{"compound": "Ga dangling bond (backed by three As) with Si in place of the Ga near the interface of Al2O3 on In0.5Ga0.5As(110)", "system": "1.1 Å into the In0.5Ga0.5As from interface 1, the upper (110) face of In0.5Ga0.5As against Al2O3", "method": "TASK", "remark": "one site in one model; one charge is only metastable; the same calculation in HSE06 missed its lab check", "+2/+1 trap level above the In0.5Ga0.5As valence band edge [eV]": -0.13}